Simulation summary

Formula & Space group & Theory & Mean density of states in a window of roughly ±0.2 eV centred on EF [states/eV per atom] & DOS spin polarization near EF [%] & Maximum site-projected spin moment [μB] \\
\hline
CeAgSi2 & Cmcm & PBEsol & 1.433 & 27.53 & 0.242 \\